r2SCAN+rVV10//rev-vdW-DF2 predicts that SiF<sub>3</sub>N(CH<sub>3</sub>)<sub>2</sub> on a NiSi(010) surface terminated by both Ni and Si atoms (indexed with b < a < c) (remark: the same calculation in rev-vdW-DF2 missed its lab check) has a surface binding energy of the adsorbate, E<sub>b</sub> (negative if bound) of -0.80 eV and a formation energy with respect to gaseous CH<sub>4</sub>, NH<sub>3</sub>, SiH<sub>4</sub>, HF and H<sub>2</sub> of -3.45 eV.

rev-vdW-DF2 predicts that SiH<sub>3</sub>Cl on the Co/Si-terminated CoSi(100) surface at an initial Si adatom coverage of 13.7 nm⁻² (A = 1.17 nm²) (remark: this method missed its lab check on clean surfaces) has a surface binding energy of the adsorbate, E<sub>b</sub> (negative if bound) of -0.36 eV.

RPBE-D3//r2SCAN+rVV10 gives SiH2(NHtBu)2 adsorbed on bare rutile TiO2(110) (associative (non-dissociative) adsorption at 0.65 nm⁻²) (remark: not checked against measurements; depends on the slab's thickness; at best metastable, as a reacted form is lower in r2SCAN+rVV10) an adsorption energy, negative when adsorption is favourable of -1.83 eV.

optB88-vdW//rev-vdW-DF2 predicts that SiH<sub>2</sub>I<sub>2</sub>/Si-terminated Mo<sub>3</sub>Si(110) with an Br precoverage of 7.4 nm⁻² (A = 1.35 nm²) (remark: the same calculation in rev-vdW-DF2 missed its lab check on clean surfaces) has a surface binding energy of the adsorbate, E<sub>b</sub> (negative if bound) of -0.54 eV.

ωB97M-V//r2SCAN+rVV10 predicts that AlMe2(OiPr) adsorbed on Ge(100)-(2×1), with one Cl on each dimer atom (coverage 0.78 per nm², intact) (remark: not checked against measurements; counts from the monomer, though the vapour can be largely dimers; at best metastable, as a reacted form is lower in r2SCAN+rVV10) has an adsorption energy, negative when adsorption is favourable of -0.52 eV.

ωB97M-V//r2SCAN+rVV10 gives GaMe3 adsorbed on bare rutile GeO2(110) (associative (non-dissociative) adsorption at 0.93 nm⁻²) (remark: not checked against measurements; depends on the slab's thickness; at best metastable, as a reacted form is lower in r2SCAN+rVV10) an adsorption energy, negative when adsorption is favourable of -0.91 eV.

r2SCAN+rVV10//rev-vdW-DF2 predicts that adsorbed HI on Rh(111) with preadsorbed PF<sub>3</sub> at 3.0 per nm² (A = 1.01 nm²) (remark: the same calculation in rev-vdW-DF2 missed its lab check on clean surfaces; the slab's lower magnetic state isn't used) has a surface binding energy of the adsorbate, E<sub>b</sub> (negative if bound) of -1.06 eV.

RPBE//rev-vdW-DF2 predicts that SiH4 adsorbed on Si-terminated PtSi(011) (axes b < a < c) precovered with 3.8 CH3 per nm² (A = 1.58 nm²) (remark: the same calculation in rev-vdW-DF2 missed its lab check on clean surfaces) has a surface binding energy of the adsorbate, E<sub>b</sub> (negative if bound) of 0.15 eV and a weakening of adsorption relative to the clean surface (positive if weaker) of 0.03 eV.